First-principles data

According to DFT-r2SCAN, NiCu47Sn16 (Cm) has a formation energy of 0.03 eV per atom.
According to DFT-r2SCAN, chalcopyrite MgSnSb2 has a formation energy of -0.22 eV per atom.
At the r2SCAN+rVV10 level, Cs2SnO12H6 (cesium hexahydroperoxostannate) (P-3) shows a formation energy of -0.85 eV per atom.
At the DFT-r2SCAN level, ZrNi3Ge2 (C2/m) shows a formation energy of -0.55 eV per atom.
According to r2SCAN+rVV10, Nb3N2 (R-3c) has a formation energy of -1.20 eV per atom.
At the r2SCAN+rVV10 level, Ag2HfSe2S (Cmc2_1) shows a formation energy of -0.73 eV per atom.
According to r2SCAN+rVV10, ordered In0.5Ga0.5As0.5P0.5 (R3m) has a formation energy of -0.35 eV per atom.
According to DFT-PBEsol, C15 Laves phase CeIr2 has a formation energy of -0.72 eV per atom.